Calculated properties

tetragonal C2NTi6 (space group P42/mnm, #136)
functional: vdW-DF-C09
remark: doubtful: it includes the strain energy of another functional's geometry
ΔH_f: -1.06 eV atom⁻¹

monoclinic SScSe (space group C2/m, #12), neutral interstitial H atom, 36-atom cell, chemical potentials of the pure elements
functional: PET-OMat-S+D3(BJ) (machine-learned potential)
ΔE_f: 0.66 eV

Mg4AgGa5 (space group P4/mmm)
functional: r²SCAN+SOC
theoretical band-gap energy: 0.00 eV

orthorhombic CoMnNi5Pd (space group Amm2, #38)
functional: PBEsol
ΔH_f: 0.02 eV atom⁻¹

tetragonal In2SbSe (space group P4/mmm, #123), (110) slab, 5.9 Å thick film
functional: r2SCAN
remark: doubtful
WF: 4.77 eV

rhombohedral Pt2Te3 (space group R-3c, #167), Sb on the Pt site, substitution level 1/12
functional: PBEsol
density of states N(E) averaged over approximately E_F ± 0.4 eV: 0.512 states/eV per atom

TaPt (space group P4/nmm), (110) surface, 14.2 Å film
functional: WC
remark: doubtful
density of states N(E) averaged over approximately E_F ± 0.2 eV: 0.648 states/eV per atom

cubic AlB3N4 (space group P-43m, #215), Ge on the B site, substitution level 1/12
functional: MACE-MPA-0 (machine-learned potential)
energy of substitution: 3.63 eV

tetragonal BeMgP4Sn2 (space group I-4, #82)
functional: SevenNet-0 (machine-learned potential)
elastic stiffness constant C44: 29.31 GPa
Poisson's ratio from the Hill-averaged bulk and shear moduli: 0.335
longitudinal sound velocity v_l (polycrystalline): 5.075 km/s
transverse acoustic velocity v_T in polycrystalline form: 2.529 km/s
elastic-constant Debye temperature T_D: 298.5 K

trigonal BC2Ga3Ni9 (space group P-3m1, #164)
functional: EV93
density of states N(E) averaged over approximately E_F ± 0.4 eV: 0.546 states/eV per atom

monoclinic O8ScTa2Y (space group P2, #3)
functional: HSE06
theoretical band-gap energy: 5.84 eV

NaLi3O4 (space group Cm)
functional: r2SCAN
ΔH_f: -1.42 eV atom⁻¹

trigonal Ga5PdSc3 (space group P31m, #157), neutral interstitial Ga, periodic cell with 27 atoms
functional: r2SCAN
largest displacement magnitude among host-lattice atoms: 1.347 angstrom

rhombohedral AlGa2La4 (space group R-3m, #166), Tl on the Ga site, substitution level 1/8
functional: PET-OMAD-S (machine-learned potential)
energy of substitution: 0.18 eV

hexagonal AuInSc (space group P-62m, #189)
functional: r2SCAN
density of states N(E) averaged over approximately E_F ± 0.4 eV: 0.355 states/eV per atom

ScZn2BiO6 (space group R3), neutral O vacancy (site 2 of 2), 40-atom cell
functional: PBEsol
remark: doubtful
theoretical width of the largest electronic gap close to E_F: 0.827 eV